Calculated properties

r²SCAN+rVV10 run on a free-standing (100) film of 6 cation layers cut from antipolar orthorhombic (Pbca) Hf0.5Zr0.5O2, indexed on a 10.0 × 5.2 × 5.1 Å cell, Hf and Zr in alternate planes, with 1 HF taken up on each face per 27 Å² cell (remark: not checked against measurements) finished: surface stress component parallel to the 5.06 Å lattice vector (positive = tensile) = -2.60 N/m, surface stress τ transverse to the 5.06 Å unit-cell edge (τ > 0 tensile) = 0.26 N/m, absolute in-plane shear surface stress parallel to the 5.06 Å cell edge = 0.02 N/m